| formula | symmetry | system | functional | remark | result |
|---|---|---|---|---|---|
| Ba2LuO3Br | P4/nmm | - | an optimally tuned hybrid with spin-orbit coupling | - | calculated band gap 5.57 eV |
| AsKRh₂Te | P4/nmm | - | DFT (r2SCAN) | - | volume 23.3 Å³/atom |
| BaCuLaO₅Tl | P4/nmm | - | DFT (r2SCAN) | - | calculated least direct gap 1.01 eV |
| RbPb3O6 | Cm | no spin | DFT (r2SCAN) | - | formation energy -1.08 eV/atom |
| iron diantimonide | Pnnm | - | r2SCAN+rVV10 | - | shear modulus 63 GPa; Young's modulus 152 GPa |
| NiGaVO5 | C2/c | - | a study of an altermagnet's splitting in HSE06 (with r2SCAN+U's k-mesh correction) | from a coarse k-mesh | mean altermagnetic splitting in HSE06 0.037 eV |
| FeNbS₃ | P2₁/m | - | r2SCAN+rVV10 | - | volume 19.4 Å³/atom |
| ilmenite NaBiO3 | R-3 | - | r2SCANh | - | net magnetic moment 0.00 μB/atom |
| Mn₂O₄V | C2/m | - | DFT (r2SCAN) | - | volume 11.1 Å³/atom |
| betaII-lithium zinc silicate | - | - | DFT-PBE | - | formation energy -2.29 eV/atom |
| AlK₂LiP₂ | Ibam | - | DFT (r2SCAN) | - | net magnetic moment 0.00 μB/atom |
| Cr₂Fe₃Ge₂ | R3m | - | DFT (r2SCAN) | - | volume 13.3 Å³/atom |